Simulation summary

DFT-LDA gives wurtzite AlN with compensating vacancies on 4.17% of the cation sites and compensating vacancies on 4.17% of the N sites (stress-free, Al46N46 cell) an ε11^S (static, ⊥ c) of 7.96 and an ε33^S (static) of 10.26.
ωB97M-V//r²SCAN+rVV10 gives the etch step *NH2 + *NH → *N + NH3(g) (NH3 forming from NH2 and a neighbouring NH; once the site has reacted with 3 HCl) on bare β-Si3N4(0001) (1.50 nm² cell) (remark: not checked against measurements; the initial surface may have a lower form; the surface is metastable, as it has a lower form) an energy change of reaction through to fully separated products of 1.77 eV and a reaction energy with the products still adsorbed of -0.36 eV.
DFT (PBEsol) predicts that (Ca, Hf)-codoped w-AlN with Ca on 16.7% and Hf on 16.7% of cation sites ((0001) film at -2% biaxial strain, one quasi-random Al32Ca8Hf8N48 cell, single domain) (remark: not checked against measurements) has a piezoelectric tensor element e33 of 1.36 C m⁻², a piezoelectric tensor element e31 of -0.82 C m⁻², a piezoelectric tensor element e15 of -0.49 C m⁻² and an e31,f of -1.48 C m⁻².
r²SCAN+rVV10 on rev-vdW-DF2 geometries gives an ordered monolayer of the phosphonic acid C10H6F17O3P (R-PO(OH)2 → RPO3H* + ½ H2, R = 1H,1H,2H,2H-perfluorodecyl) on (110) face of bare tantalum (3.26 molecules per nm², 1 per cell) (remark: not checked against measurements) a per-molecule reaction energy ΔEr (from the uncoated surface and gaseous reactant, ΔEr < 0 favorable) of -3.93 eV and a work function of the bare surface of 4.99 eV.